hexagonal SiC (P6₃/mmc, No. 194) / PBEsol+D3(BJ) / DOS within ~0.2 eV of EF 0.111 states/eV per atom
monoclinic Ca₃Mg₃N₄ (P2/m, No. 10) / HSE06 hybrid DFT / calculated minimum direct band gap 1.244 eV